| Formula | Space group | Case | Method | Remark | Result |
|---|---|---|---|---|---|
| V2O3(OH)2 | C2/m | - | r2SCAN+U+rVV10 | - | layer electron affinity 4.43 eV; layer net moment 2 μB per formula unit; layer thickness between outermost nuclei 4.80 Å; layer spacing in the crystal 4.91 Å; shortest contact between layers 1.60 Å |
| Sr2Mg3Cu2 | C2/m | (20-1) surface, ending in half a plane of Sr over Mg | r²SCAN | - | tensile surface stress averaged over directions 0.8 N/m |
| MgHfN2 | I41/amd, tetragonal | aluminum-on-hafnium substitution, growth conditions giving the lowest defect formation energy | r2SCAN with HSE06 band edges | - | formation energy with Fermi level at valence band top (charge +1) 3.37 eV; formation energy with Fermi level at valence band top (charge 0) 2.75 eV; formation energy with Fermi level at valence band top (charge -1) 2.76 eV |
| ordered Hf0.5Zr0.5O2 | Pc, monoclinic | strontium-vacancy pair (Sr_Hf–V_O), alloy in an ordered configuration | HSE | - | net spin moment (charge 0) 0 μB; net spin moment (charge -1) 1 μB; net spin moment (charge -2) 0 μB; net spin moment (charge -4) 0 μB |
| InVO4-III | - | nitrogen-on-oxygen substitution, 8g position, fractional coordinates 0.24, 0.98, 0.25, growth environment where the defect forms most readily | r2SCAN with HSE06 band edges | - | formation energy with Fermi level at valence band top (charge +1) 2.62 eV; formation energy with Fermi level at valence band top (charge 0) 3.48 eV; formation energy with Fermi level at valence band top (charge -1) 5.78 eV |
| InGa2Te3 | C2/m, monoclinic | hydrogen interstitial, growth conditions giving the lowest defect formation energy | r2SCAN+rVV10 with HSE06 band edges | - | formation energy with Fermi level in mid gap 1.54 eV |
| ε-Ag3Sn | - | Ru at infinite dilution | r²SCAN | it replaces Ag | heat of solution at saturation 1.42 eV; change of volume -5.2 Å³ per solute atom |
| P2O3 | P21, monoclinic | layer: kind 1 of 2 | r2SCAN+rVV10 | - | exfoliation energy 14.8 meV/Å²; exfoliation energy 52 meV/atom; exfoliation energy without relaxing the layer 17.8 meV/Å²; layer ionisation energy 6.58 eV |